## bare, unpassivated (100) TiN, surface Ti atom (bonded to 5 N, and to Cl of the adsorbate; 0.1 Å below the adsorbate-free surface's top heavy atom; one of 3 alike) beside reacted PCl3 (split into Cl2P (on Ti) and Cl (on Ti)), coverage 0.86 per nm²
r²SCAN+rVV10 results
remark: other products may be lower
shortest Ti–N bond length: 2.05 Å
d_max(Ti–N): 2.12 Å
Ti(surface)-Cl(adsorbate) bond distance: 2.67 Å

## uncovered (110) face of tantalum, Ti atom (in C6H18N3Ti; bonded to 3 N, and to Ta of the surface) of the adsorbed product of the step Ti(NMe2)4 → Ti(NMe2)3* + NMe2*, coverage 0.81 per nm²
r²SCAN+rVV10 results
remark: the product may have lower forms
shortest Ti–N bond length: 1.90 Å
d_max(Ti–N): 2.07 Å
distance from adsorbate Ti to the bonded surface Ta atom: 2.75 Å
height above the topmost non-hydrogen atom of the adsorbate-free surface: 2.5 Å